Computed values

Calculations on the barium scandium tantalum oxide Ba2ScTaO6 (P4/mmm) with DFT (LDA) yield a formation energy of -3.54 eV per atom.
With WC, we obtain for half-Heusler TaFeSb (F-43m) an elastic constant C44 of 80.17 GPa, a Poisson's ratio (Hill average) of 0.284, a longitudinal speed of sound in a polycrystal of 5.212 km/s, a transverse speed of sound in a polycrystal of 2.860 km/s and an elastic Debye temperature of 369.1 K.
Calculations on BaFe2SnO6 (R32) with DFT-PBEsol yield a density of states within about 0.2 eV of the Fermi level of 0.434 states/eV per atom, a spin polarisation near the Fermi level of -47.38 % and a largest spin moment on one atom of 2.716 μB.
In experiments on unstrained TiFeO3 (LiNbO3-type, R3c), a = 5.124, c = 13.733 Å (natural grains in shocked meteorite, electron diffraction). In experiments on unstrained TiFeO3 (wangdaodeite (LiNbO3 type), R3c), the density is 4.9 g/cm³. Calculations on lithium niobate-type TiFeO3 ((0001)-plane biaxial strain: +1.5%) with DFT-PBEsol yield a lattice constant a of 5.114 Å, a lattice constant c of 13.58 Å, a density of 4.916 g/cm³, a mean distance to the nearest neighbour of 1.929 Å, a shortest distance from Fe to its first shell of neighbours of 2.032 Å and a longest distance from Fe to its first shell of neighbours of 2.137 Å.
In experiments on CdGa2Se4 (I-4), the density is 5.32 g/cm³ (defect chalcopyrite) and a = 5.743, c = 10.73 Å (defect chalcopyrite, 298 K). With DFT-PBE, we obtain for defect chalcopyrite cadmium gallium selenide a density of 4.985 g/cm³, a mean distance to the nearest neighbour of 2.489 Å, a lattice constant a of 5.869 Å, a lattice constant c of 10.98 Å and a mean distance from the Se site to its 3 nearest neighbours of 2.533 Å.
Calculations on Pb3Zr2O7 (I4/mmm) (at 3 GPa) with DFT (r2SCAN) yield a mean electron effective mass of 0.43 electron masses.
In experiments on TiO2 (P42/mnm), the Poisson's ratio is 0.28 (296 K, purity 99.6%, sample density 4.01 g/cm3). In experiments on TiO2 (phase not stated), the Young's modulus is 280 GPa (typical, dense ceramic). In experiments on TiO2 (rutile, P42/mnm), the shear modulus is 112.04 GPa (single crystal, 298 K, Hill average from single-crystal constants, ultrasonic pulse). Calculations on cubic titania (Fm-3m) with SevenNet-0 (machine-learned potential) yield a shear modulus (Hill average) of 95.82 GPa, a Young's modulus (Hill average) of 256.4 GPa, an elastic constant C11 of 566.4 GPa, an elastic constant C12 of 112.9 GPa, an elastic constant C44 of 49.08 GPa and a Poisson's ratio (Hill average) of 0.338.
With RPBE, we obtain for a free-standing 2D crystal of GeSb2STe3 (remark: doubtful) an ionization potential of 4.92 eV.